Crystal; Space group; System; Functional; Remark; Substitution energy [eV]
BiSb3S3Te3; -; Mg substituting for Sb (site 2 of 3) in a sheet, 1 in 6; LAK; doubtful: it includes the strain energy of another functional's geometry; -1.7
NbAsP; C2/m; point defect O_P, 1 out of 12; r²SCAN; doubtful: it includes the strain energy of another functional's geometry; -0.6
HfTiSe4; P-3m1; Bi substituting for Se (next to 3 Ti), 1 in 16; r2SCAN+D3(BJ); -; 2.2
SiC; I-4m2; point defect Sb_Si, biaxial ε∥ = +0.5% on (001), doping level 1/16; SevenNet-0+D3(BJ) (machine-learned potential); -; 3.2
SnGeSe2; Pmn21; Te substituting for Se (next to 3 Sn), 1 in 16; rev-vdW-DF2; doubtful; 0.6
InGaAl2N4; I-4; point defect Sn_Al (site 2 of 2), 1 out of 8; GGA-PBE; -; 4.3
Hf3Ge3N8; R3; point defect S_N (next to 3 Ge), 1 out of 16; r2SCAN+rVV10; doubtful: it includes the strain energy of another functional's geometry; 0.4
defect chalcopyrite CdAl2Te4; I-4; point defect In_Cd, 1 out of 5; SevenNet-0 (machine-learned potential); -; 0.4
rock-salt PbSe; -; point defect S_Se, 1 out of 16; optB88-vdW; -; -0.2
Ge3Si; P-4m2; point defect Ga_Si, 1 out of 16; PET-OMat-S (machine-learned potential); -; 0.1
Y2Sc2AlN5; R3m; point defect Hf_Y (site 1 of 2), 1 out of 6; GGA-PBEsol; doubtful; -1.1
In3Ga2AlAs6; P3m1; point defect Ge_As (site 6 of 6), 1 out of 18; GGA-PBEsol; doubtful; 1.4
HfSn3S7Se; Pm; point defect Al_Sn (site 3 of 3), 1 out of 6; PBE+D3(BJ); -; -0.8
In6As5Sb; Pm; Si substituting for As (site 4 of 5), 1 in 10; PET-MAD-S 1.6 (machine-learned potential); -; 1.5
calcite-type GaBO3; R-3c; Ge substituting for B, 1 in 8; GGA-PBE; doubtful: it includes the strain energy of another functional's geometry; 5.4
MoN; P63/mmc; point defect Bi_Mo (site 1 of 2), 1 out of 16; PET-OMAD-S (machine-learned potential); -; 5.9